| formula | system | theory | Zn-C internuclear distance for the bond formed in going from reactants to products [Å] | MBO of the Zn–C bond that forms in the reaction |
|---|---|---|---|---|
| post-reaction complex of the ligand exchange In(C₂H₅)(CH₃)₂ + Zn(C₂H₅)₂ → In(C₂H₅)₂(CH₃) + Zn(C₂H₅)(CH₃) in the gas phase | S = 0 | ωB97X-D3(BJ) | 1.99 | 0.99 |